Computed values

LAK on r²SCAN geometries gives a Zn atom (neighbours O at 1.93, 1.94, 1.98 and 2.02 Å; nearest metal In at 2.93 Å; 3.76 Å from the defect) at an O vacancy (charge +2; the missing O was bonded to 2 In and 2 Zn; nearest metals Zn at 1.6 Å, Zn at 1.9 Å, In at 2.5 Å, In at 2.6 Å and Ga at 3.0 Å) in a-InGaZnO$_4$ obtained at a quenching rate of 270 K ps⁻¹ (remark: such values missed their lab check; a learned potential made the glass; includes a lasting rearrangement of the glass) a QCC C_Q for Zn-67 of 25.6 MHz and an EFG asymmetry parameter η of 0.25. LAK on r²SCAN geometries gives a Zn atom (bonded to 5 O; 3.65 Å from the defect) at an O vacancy (charge +2; the missing O was bonded to 4 In; nearest metals In at 2.3 Å, In at 2.3 Å, In at 2.6 Å, In at 2.6 Å and In at 3.3 Å) in In-Ga-Zn oxide (amorphous, 4:2:3 metal atomic ratio) (remark: such values missed their lab check; a learned potential made the glass) a QCC C_Q for Zn-67 of 9.7 MHz. LAK on r²SCAN geometries gives a Zn atom (bonded to 4 O; 3.89 Å from the defect) at an O vacancy holding two H (charge +2; as one H on metal and a hydroxyl; the missing O was bonded to 1 Ga and 3 Zn; nearest metals Ga at 1.7 Å, Zn at 2.0 Å, Zn at 2.1 Å, Zn at 2.4 Å and Ga at 3.3 Å) in amorphous In-Ga-Zn oxide (In:Ga:Zn = 1:3:6) (remark: such values missed their lab check; a learned potential made the glass; includes a lasting rearrangement of the glass; the sign means little, as η is near 1) a QCC C_Q for Zn-67 of -19.7 MHz. r²SCAN predicts that a Zn atom (with a share of the trapped electrons; neighbours O at 1.94, 1.98 and 2.21 Å; nearest metal In at 2.71 Å; 4.77 Å from the defect) at interstitial H (charge -1; as a hydroxyl; nearest metals In at 2.6 Å, Zn at 2.7 Å, In at 2.7 Å, In at 2.7 Å and In at 2.8 Å) in amorphous In-Ga-Zn oxide (In:Ga:Zn = 2:1:2) (remark: such values missed their lab check; a learned potential made the glass; it may ionize in a larger cell; metals trap two of the electrons, and in HSE06 such forms are almost never as stable as charge +1; includes a lasting rearrangement of the glass) has a QCC C_Q for Zn-67 of -24.0 MHz and an EFG asymmetry parameter η of 0.49. HSE06 on r²SCAN geometries gives a Zn atom (bonded to 4 O at 1.94 to 2.06 Å) in amorphous In-Zn oxide (In:Zn = 1:3) (defect-free, quenched sample 2) (remark: such values missed their lab check; a learned potential made the glass) a QCC C_Q for Zn-67 of -17.6 MHz. r²SCAN predicts that a Zn atom (bonded to 4 O; 3.57 Å from the defect) at interstitial H (charge -1; as a hydroxyl; nearest metals Zn at 2.5 Å, In at 2.7 Å, In at 2.8 Å, Ga at 2.9 Å and Zn at 2.9 Å) in In-Ga-Zn oxide (amorphous, 2:2:1 metal atomic ratio) (remark: such values missed their lab check; a learned potential made the glass; it may ionize in a larger cell; metals trap two of the electrons, and in HSE06 such forms are almost never as stable as charge +1; includes a lasting rearrangement of the glass) has a QCC C_Q for Zn-67 of -11.7 MHz and an EFG asymmetry parameter η of 0.81. HSE06 on r²SCAN geometries predicts that a Zn atom (bonded to 4 O; 3.77 Å from the defect) at interstitial H (charge +1; as a hydroxyl; nearest metals Zn at 2.4 Å, Zn at 2.6 Å, Zn at 2.9 Å, In at 2.9 Å and In at 3.4 Å) in In-Ga-Zn oxide (amorphous, 1:1:2 metal atomic ratio) (remark: such values missed their lab check; a learned potential made the glass) has a QCC C_Q for Zn-67 of 21.4 MHz. r²SCAN with semicore states gives a Zn atom (bonded to 4 O at 1.87 to 2.01 Å) in In-Ga-Zn oxide (amorphous, 3:1:2 metal atomic ratio) (defect-free, quenched sample 5) (remark: such values missed their lab check; a learned potential made the glass) a QCC C_Q for Zn-67 of -14.0 MHz. HSE06 on r²SCAN geometries gives a Zn atom (with a share of the trapped electrons; neighbours O at 2.04, 2.04 and 2.07 Å; nearest metal Zn at 2.43 Å; 3.61 Å from the defect) at interstitial H (charge -1; as a hydroxyl; nearest metals Zn at 2.3 Å, Zn at 2.4 Å, Zn at 2.5 Å, In at 2.5 Å and Zn at 2.7 Å) in In-Ga-Zn oxide (amorphous, 2:1:3 metal atomic ratio) (remark: such values missed their lab check; a learned potential made the glass; it may ionize in a larger cell; metals trap two of the electrons, and in HSE06 such forms are almost never as stable as charge +1; includes a lasting rearrangement of the glass) a QCC C_Q for Zn-67 of -9.7 MHz and an EFG asymmetry parameter η of 0.55. r²SCAN with semicore states predicts that a Zn atom (bonded to 4 O at 1.90 to 2.02 Å) in amorphous oxide of In and Zn in the atomic ratio 1:5 (defect-free, quenched sample 2) (remark: such values missed their lab check; a learned potential made the glass) has a QCC C_Q for Zn-67 of 19.7 MHz. LAK on r²SCAN geometries predicts that a Zn atom (bonded to 4 O; 3.74 Å from the defect) at interstitial H (charge -1; as a hydroxyl; nearest metals Zn at 2.4 Å, Zn at 2.4 Å, Zn at 2.6 Å, Zn at 2.6 Å and Zn at 2.7 Å) in amorphous oxide of Ga and Zn in the atomic ratio 1:5 (remark: such values missed their lab check; a learned potential made the glass; metals trap two of the electrons, and in HSE06 such forms are almost never as stable as charge +1; includes a lasting rearrangement of the glass; the sign means little, as η is near 1) has a QCC C_Q for Zn-67 of -22.7 MHz. HSE06 on r²SCAN geometries predicts that a Zn atom (bonded to 4 O; 3.67 Å from the defect) at an O vacancy (charge +2; the missing O was bonded to 3 In and 1 Ga; nearest metals Ga at 1.6 Å, In at 2.1 Å, In at 2.5 Å, In at 2.8 Å and In at 3.3 Å) in In-Ga-Zn oxide (amorphous, 4:1:1 metal atomic ratio) (remark: such values missed their lab check; a learned potential made the glass) has a QCC C_Q for Zn-67 of 26.0 MHz.